LaRh3B2 [P6/mmm], r2SCAN structure by HSE06 + Boltzmann transport with a constant mean free path (remark: not checked against measurements) -> three-axis average of the transverse orbital MR at a field-mean free path product of 100 T nm 0.77 %, three-axis average of the transverse orbital MR at a field-mean free path product of 1000 T nm 34 %, orbital Δρ_∥/ρ_0 averaged over three axes at Bℓ = 100 T·nm 0.35 %, orbital Δρ_∥/ρ_0 averaged over three axes at Bℓ = 1000 T·nm 9.9 %
Y4C5 [Pbam], r2SCAN structure, axes c < a < b by PBEsol + Boltzmann transport with a constant mean free path (remark: not checked against measurements) -> three-axis average of the transverse orbital MR at a field-mean free path product of 100 T nm 0.99 %, three-axis average of the transverse orbital MR at a field-mean free path product of 1000 T nm 27 %, orbital Δρ_∥/ρ_0 averaged over three axes at Bℓ = 100 T·nm 0.55 %, orbital Δρ_∥/ρ_0 averaged over three axes at Bℓ = 1000 T·nm 14 %
CaNiGa2 [Cmcm], r2SCAN structure, axes a < c < b by r²SCAN + Boltzmann transport with a constant mean free path (remark: not checked against measurements) -> three-axis average of the transverse orbital MR at a field-mean free path product of 100 T nm 1.9 %, three-axis average of the transverse orbital MR at a field-mean free path product of 1000 T nm 42 %, orbital Δρ_∥/ρ_0 averaged over three axes at Bℓ = 100 T·nm 0.48 %, orbital Δρ_∥/ρ_0 averaged over three axes at Bℓ = 1000 T·nm 12 %
LiCu2Ge [Fm-3m], r2SCAN structure by r²SCAN with spin–orbit coupling + Boltzmann transport with a constant mean free path (remark: not checked against measurements) -> three-axis average of the transverse orbital MR at a field-mean free path product of 100 T nm 0.69 %, three-axis average of the transverse orbital MR at a field-mean free path product of 1000 T nm 20 %, orbital Δρ_∥/ρ_0 averaged over three axes at Bℓ = 100 T·nm 0.50 %, orbital Δρ_∥/ρ_0 averaged over three axes at Bℓ = 1000 T·nm 15 %
Ca3Tl5 [Cmcm], r2SCAN structure, axes b < a < c by LAK + Boltzmann transport with a constant mean free path (remark: not checked against measurements) -> three-axis average of the transverse orbital MR at a field-mean free path product of 100 T nm 4.1 %, three-axis average of the transverse orbital MR at a field-mean free path product of 1000 T nm 74 %, orbital Δρ_∥/ρ_0 averaged over three axes at Bℓ = 100 T·nm 1.9 %, orbital Δρ_∥/ρ_0 averaged over three axes at Bℓ = 1000 T·nm 25 %
HfCo2Si2 [I4/mmm], r2SCAN structure by r²SCAN + Boltzmann transport with a constant mean free path (remark: not checked against measurements) -> three-axis average of the transverse orbital MR at a field-mean free path product of 100 T nm 0.83 %, three-axis average of the transverse orbital MR at a field-mean free path product of 1000 T nm 30 %, orbital Δρ_∥/ρ_0 averaged over three axes at Bℓ = 100 T·nm 0.35 %, orbital Δρ_∥/ρ_0 averaged over three axes at Bℓ = 1000 T·nm 8.8 %
ScRu2 [P63/mmc], r2SCAN structure by r²SCAN + Boltzmann transport with a constant mean free path (remark: not checked against measurements) -> three-axis average of the transverse orbital MR at a field-mean free path product of 100 T nm 2.0 %, three-axis average of the transverse orbital MR at a field-mean free path product of 1000 T nm 51 %, orbital Δρ_∥/ρ_0 averaged over three axes at Bℓ = 100 T·nm 0.93 %, orbital Δρ_∥/ρ_0 averaged over three axes at Bℓ = 1000 T·nm 17 %
Zr5InPb3 [P63/mcm], r2SCAN structure by LAK + Boltzmann transport with a constant mean free path (remark: not checked against measurements) -> three-axis average of the transverse orbital MR at a field-mean free path product of 100 T nm 4.0 %, three-axis average of the transverse orbital MR at a field-mean free path product of 1000 T nm 69 %, orbital Δρ_∥/ρ_0 averaged over three axes at Bℓ = 100 T·nm 1.7 %, orbital Δρ_∥/ρ_0 averaged over three axes at Bℓ = 1000 T·nm 22 %